Simulation summary

With DFT (PBEsol), we obtain for Ca4SnPbO8 (P2/m) an effective mass of electrons of 0.41 m_0.